Crystal	Space group	System	Method	Result
TaTiIr10	Pmmm	-2% biaxial strain in the (001) plane	DFT (PBEsol)	mean atomic volume 14.0 Å3/atom
Fe5Co2Ni	I4/mmm	-	DFT (r2SCAN)	average DOS within approximately ±0.2 eV of the Fermi level 0.580 states/eV per atom; spin polarization near the Fermi level -55.69 %; largest atomic spin magnetic moment 2.991 Bohr magnetons